Tb2Te2Se in Pnma by r²SCAN+rVV10 => D_calc 7.50 g/cm^3, energy relative to competing phases 67 meV/atom